Si(100)-(2×1) with the dangling bond of every dimer atom saturated by one Cl, C atom (in CH2O2; bonded to H and 2 O, and to Si of the surface) of reacted HCOOH (inserted into a surface Si-Si bond), coverage 0.85 per nm²; HSE06 ΔSCF on r2SCAN+rVV10 geometries (remark: other products may be lower); BE(C 1s) relative to E_vac of the surface prior to adsorption (single-line experimental calibration) 292.60 eV